I-42d CuGaS2(110) on P-3m1 CaMg2As2(0001); r2SCAN+rVV10; work of separation: 0.850 J/m²; shortest distance across: 2.37 Å; interface dipole: 1.82 eV
InMoZr2 in Fm-3m, #225; r²SCAN; energy of formation: -0.19 eV per atom
InB3O6 in Ibam, #72, partner: Ag(001); r²SCAN; work of adhesion to Ag(001) by r2SCAN: 0.35 J/m²; wetting ratio with Ag(001) by r2SCAN: 0.17; energy of the interface with Ag(001) by r2SCAN: 1.03 J/m²
sodium trihydrogen selenite (NaH3Se2O6) in P21/c, #14; HSE; calculated least direct gap: 5.96 eV; calculated band gap with spin-orbit coupling: 5.76 eV [experiment: optical gap = 4.95 eV (α, single crystal, 293 K, optical absorption edge)]
Pm-3m LaPd3(110) on Pnma LaYO3(100); r2SCAN+rVV10 with HSE06 band edges (remark: this method failed a lab check: a barrier's change between two metals on one substrate); electron barrier: 2.81 eV; hole barrier: 3.55 eV
PbFI/MoTeS heterobilayer; HSE06 with r2SCAN's spin-orbit shift; calculated lower sheet's gap: 1.49 eV; calculated upper sheet's gap: 2.77 eV
rhombohedral germanium telluride (11-20) covered by rhombohedral bismuth selenide (0001); r2SCAN+rVV10; work of separation: 0.265 J/m²; shortest distance across: 3.26 Å; interface dipole: 0.185 eV
film of hexagonal cadmium selenide (10-10) on trigonal SrMg2Bi2(0001); r2SCAN+rVV10 with HSE06 band edges; valence offset (film less substrate): -1.41 eV; conduction offset (film less substrate): -0.517 eV
cubic gallium arsenide (110) covered by half-Heusler HoAuSn(110); r2SCAN+rVV10; work of separation: 1.31 J/m²; shortest distance across: 2.56 Å; interface dipole: -0.769 eV
ReSr2LiN4 in P21/m, #11; r2SCAN+rVV10; net moment: 0.00 μB per atom
tetragonal InGaSb2(112) [zincblende (110)] with a cubic dysprosium dihydride (110) overlayer; r2SCAN+rVV10 with HSE06 band edges (remark: this method failed a lab check: a barrier's change between two metals on one substrate; 4f levels left out); electron barrier: -0.258 eV; hole barrier: 0.371 eV
bismuth–aluminum arsenide (001) interface; r²SCAN; interface energy: 0.824 J/m²